DFT results

DD-PBE0 on HSE06 geometries run on sinoite (disilicon dinitride oxide), Co_Si, q = 0, S = 5/2, approximately C1 symmetry finished: net spin magnetization summed over all Co sites = 3.24 electrons, net spin magnetization summed over all N sites = 1.36 electrons, net spin magnetization summed over all O sites = 0.30 electrons, net spin magnetization summed over all Si sites = 0.11 electrons
PBE0-D3(BJ) on r²SCAN+rVV10 geometries run on MgSiO₃ with an amorphous structure, one N2 molecule (remark: not checked against measurements; a learned potential made the glass) finished: E_sol (most stable site, vs. free gas, < 0 if bound, median of 5 cells) = 0.28 eV
DD-RSH-CAM run on antimonselite (diantimony triselenide), Ru_Sb, 4c site, 5-fold coordinated by selenium, average site–Se distance 2.84 Å (remark: this charge state isn't settled) finished: d_NN(Ru–Se) at q = -1 = 2.38 angstrom, distance of the Ru atom from the lattice site, charge -1 = 0.26 angstrom
LAK on r²SCAN geometries run on amorphous mixed oxide of indium, gallium and zinc in the atomic proportions 1:3:6, O atom (bonded to 1 Ga and 3 Zn; 3.70 Å from the defect) at interstitial H (charge +1; as a hydroxyl; nearest metals Zn at 2.4 Å, Zn at 2.4 Å, Zn at 2.5 Å, Ga at 2.6 Å and Zn at 2.6 Å) (remark: such values missed their lab check; a learned potential made the glass) finished: nuclear quadrupole coupling constant C_Q of ¹⁷O = -4.18 MHz
HSE06 run on alpha-aluminium trifluoride [R3̄c, rhombohedral], Au_Al (remark: this charge state isn't settled) finished: d_NN(Au–F) at q = +2 = 1.89 angstrom, distance of the Au atom from the lattice site, charge +2 = 0.00 angstrom, d_NN(Au–F) at q = +1 = 1.91 angstrom, distance of the Au atom from the lattice site, charge +1 = 0.00 angstrom, d_NN(Au–F) at q = 0 = 2.05 angstrom, distance of the Au atom from the lattice site, charge 0 = 0.00 angstrom
r²SCAN ΔSCF on r²SCAN+rVV10 geometries run on aminated monoclinic HfO2(001), with 3.8 bridging NH2 and 3.8 bridging OH per nm², surface Hf atom (bonded to 5 O and N, and to O of the adsorbate; 1.3 Å below the adsorbate-free surface's top heavy atom) beside intact adsorbed RuO4, coverage 0.95 per nm² (remark: its lab check passed, but had no case like this; the surface is metastable, as it has a lower form; its calibration, in a metal, may not carry over; less sure for a transition metal in a compound) finished: E_B(Hf 4f7/2) (adsorbate-free surface E_vac = 0, calibrated to one experimental line) = 20.62 eV
HSE06 run on alpha-aluminum(III) oxide, nearest-neighbor Zr_Al–Hᵢ pair, ground-state configuration in each charge state (remark: not checked against measurements) finished: acceptor ionization energy (0/-) = 6.99 eV, pressure coefficient of ε(0/-1) − E_V = 16 meV/GPa, rate of change with pressure of E_C − E_T for the (0/-1) level = 35 meV/GPa
HSE06 run on As on Ga's site near the interface of Al2O3 on In0.5Ga0.5As(110), 0.9 Å into the In0.5Ga0.5As from interface 2, the lower (110) face of In0.5Ga0.5As against Al2O3, at a site bonded to 3 As + 1 O (remark: one site in one model; one charge is only metastable; includes a wider rearrangement of the stack; not converged with the cell's size; this method missed its lab check) finished: thermodynamic charge-state transition energy (0/-1) from the valence band top of In₀.₅Ga₀.₅As = 0.62 eV, distance below the In₀.₅Ga₀.₅As CBM of the Fermi level at which charge states 0 and -1 have equal formation energy = -0.10 eV, E_t − E_v (0/-1), a-Al₂O₃ = 3.90 eV, conduction band minimum of amorphous Al₂O₃ minus the (0/-1) charge transition level = 1.53 eV
PBEsol ΔSCF on r²SCAN+rVV10 geometries run on TiN(111), with a full layer of NH in the places of the next N, C atom (bonded to 3 H and Al; one of 2 alike) of intact adsorbed AlMe2(OiPr), coverage 1.08 per nm² (remark: its lab check passed, but had no case like this; an idealized termination; the hole is probably overscreened in this small cell) finished: C 1s core-level binding energy (CLBE, Fermi-level reference, aligned to one measured peak) = 283.96 eV
r²SCAN ΔSCF on r²SCAN+rVV10 geometries run on bare InAs(110) surface, Zn atom (in C2H5Zn; bonded to C, and to As of the surface) of the adsorbed product of the step ZnEt2 → ZnEt* + Et*, adsorbate coverage of 0.64 per nm² (remark: its lab check passed, but had no case like this; its calibration, in a metal, may not carry over; the product may have lower forms) finished: E_B(Zn 2p3/2) (adsorbate-free surface E_vac = 0, calibrated to one experimental line) = 1027.28 eV
HSE06 on r²SCAN geometries run on Te-site-doped ZnTe (F-43m) with 5.6×10²⁰ I atoms per cm³ (3.12% of that sublattice), periodically repeated neutral impurity, at the pure host's r2SCAN+rVV10 lattice constants, SOC not included (remark: this method missed its lab check) finished: calculated E_g(doped) − E_g(undoped), taken between host-like band edges = -0.016 eV
rev-vdW-DF2 run on Ru(0001) with 0.25 ML of O in hcp hollows, (2×2), band of the C-C stretch of CH bonded to two C and Ru (mixed with the bend of CH bonded to two C and Ru; the 2nd highest in wavenumber of 4 such; 2 modes per cell) at the reacting site after the step RuCp2 → Ru(C5H5)* + C5H5*, lateral cell size 1.0 nm² (remark: not checked against measurements; another conformer than in r2SCAN+rVV10; the product may have lower forms) finished: IR intensity per cell with the field normal to the surface = 0.0 km/mol